Computed values

| crystal | symmetry | case | method | remark | result |
|---|---|---|---|---|---|
| (1 1 0)-oriented In2Ag13 surface | P-1 | 7.8 Å film | r2SCAN+SOC | doubtful | DOS within ~0.2 eV of EF 0.378 states/eV per atom |
| (1 0 0)-oriented FeCuSb surface | P4/nmm | 3.8 Å film | DFT-PBEsol | - | DOS within ~0.2 eV of EF 0.690 states/eV per atom; spin polarization near EF 2.96 %; maximum atom-resolved spin moment 2.413 μ_B |
| (0 1 0)-oriented InAuPt2La3Mg2 surface | Amm2 | 19.7 Å film | r2SCAN+SOC | doubtful: it includes the strain energy of another functional's geometry | E_surf 1.16 J m⁻² |
| Ir5Rh4 | I4/mmm | (001) surface, 3.8 Å film | vdW-DF | - | theoretical Eg 0.00 eV |
| Al5Co6Ta | Cmmm | neutral Co vacancy (V_Co) (8-fold site), 36-atom cell | DFT-PBEsol | - | DOS within ~0.4 eV of EF 0.567 states/eV per atom; spin polarization near EF 11.50 %; total spin moment per cell 3.329 μ_B; maximum atom-resolved spin moment 0.408 μ_B |
| InSn2Te4 | I-42d | (110) surface, 7.4 Å film | DFT-PBEsol | - | DOS within ~0.2 eV of EF 0.395 states/eV per atom |
| Sc5SiS5 | C2/m | Y replacing Sc (Y_Sc) (site 1 of 3), 1 in 20 | DFT-r2SCAN | - | unit cell dimension a 11.83 Å; cell length b 5.274 Å; c lattice constant 7.433 Å; average distance from the dopant site to its 6 nearest neighbors 2.718 Å; per-atom volume change ΔV/V0 1.195 % |
| boron antimonide (BSb) | P4_2/mnm | - | DFT (LDA) | - | conduction-band effective mass 0.35 m_e |